Q: What does r²SCAN+SOC give for Ga$_{7}$As$_{4}$Sb$_{3}$ (space group No. 160) (remark: doubtful: it includes the strain energy of another functional's geometry)?
A: The ΔE$_{f}$ is -0.32 eV per atom.

Task: estimate the DFT (PBEsol) result for SrCa2Zn3 (space group P4/mmm).
Answer: ΔE$_{f}$ -0.18 eV per atom

Task: estimate the PBEsol+D3 result for the rubidium magnesium phosphide Rb$_{4}$MgP$_{2}$ (space group No. 166).
Answer: ΔE$_{f}$ -0.33 eV per atom

Task: estimate the PET-MAD-S 1.6 (machine-learned potential) result for the scandium yttrium aluminum nitride Sc$_{2}$YAl$_{2}$N$_{5}$ (space group No. 166).
Answer: ΔE$_{f}$ -1.75 eV per atom

Q: What does DFT (PBEsol) give for the tantalum niobium arsenide TaNb$_{3}$As$_{4}$ (space group No. 5)?
A: The ΔE$_{f}$ is -0.72 eV per atom.

Task: estimate the DFT (PBEsol) result for Sr$_{4}$SeTe$_{3}$ (space group No. 65).
Answer: ΔE$_{f}$ -1.80 eV per atom

Task: estimate the HSE06 hybrid DFT result for the gold antimonide Au$_{2}$Sb (space group No. 225).
Answer: ΔE$_{f}$ 0.08 eV per atom

Q: What does r2SCAN meta-GGA give for Sr$_{5}$Mg intermetallic (space group No. 123)?
A: The ΔE$_{f}$ is -0.01 eV per atom.

Q: What does vdW-DF-cx give for AgNa$_{3}$Br$_{3}$I (space group No. 221)?
A: The ΔE$_{f}$ is -1.47 eV per atom.

Task: estimate the DFT (PBEsol) result for VMnAl2 (space group F-43m).
Answer: ΔE$_{f}$ -0.26 eV per atom

Task: estimate the HSE06 hybrid DFT result for HgCd$_{4}$S$_{4}$Te (space group No. 44).
Answer: ΔE$_{f}$ -0.62 eV per atom

Task: estimate the DFT (PBEsol) result for the zirconium platinum germanide ZrPtGe (space group No. 216).
Answer: ΔE$_{f}$ -1.03 eV per atom

Task: estimate the SevenNet-l3i5 (machine-learned potential) result for CaRhAl$_{5}$ intermetallic (space group No. 123).
Answer: ΔE$_{f}$ -0.49 eV per atom

Task: estimate the DFT (PBEsol) result for Mn$_{2}$GeS$_{4}$ (space group No. 121).
Answer: ΔE$_{f}$ -0.47 eV per atom

Task: estimate the WC result for the vanadium hydride VH (space group No. 66) (remark: doubtful: it includes the strain energy of another functional's geometry).
Answer: ΔE$_{f}$ -0.26 eV per atom

Task: estimate the r²SCAN+D3(BJ)-ATM result for the magnesium cadmium zinc telluride Mg$_{2}$CdZnTe$_{4}$ (space group No. 25).
Answer: ΔE$_{f}$ -0.78 eV per atom

Task: estimate the HSE06 hybrid DFT result for TaNbZnNi intermetallic (space group No. 99) (remark: doubtful: it includes the strain energy of another functional's geometry).
Answer: ΔE$_{f}$ -0.10 eV per atom

Task: estimate the SevenNet-l3i5 (machine-learned potential) result for the lutetium lanthanum carbide LuLaC$_{2}$ (space group No. 166).
Answer: ΔE$_{f}$ 0.10 eV per atom

Q: What does DFT (PBEsol) give for Nb$_{4}$CN$_{3}$ (space group No. 10)?
A: The ΔE$_{f}$ is -1.15 eV per atom.

Q: What does r2SCAN meta-GGA give for the zinc hafnium oxide Zn$_{2}$HfO$_{4}$ (space group No. 55)?
A: The ΔE$_{f}$ is -2.47 eV per atom.

Q: What does PET-OMAD-S (machine-learned potential) give for Ag$_{2}$SrSiS$_{3}$Se (space group No. 1)?
A: The ΔE$_{f}$ is -0.85 eV per atom.

Task: estimate the vdW-DF-C09 result for Ca2LaTaO6 (space group R-3) (remark: doubtful: it includes the strain energy of another functional's geometry).
Answer: ΔE$_{f}$ -3.40 eV per atom

Q: What does PET-OMAD-S (machine-learned potential) give for Nb$_{6}$SnIr intermetallic (space group No. 200)?
A: The ΔE$_{f}$ is -0.29 eV per atom.

Task: estimate the MACE-MPA-0 (machine-learned potential) result for the lanthanum platinum aluminum boride LaPt$_{2}$Al$_{2}$B (space group No. 123).
Answer: ΔE$_{f}$ -0.72 eV per atom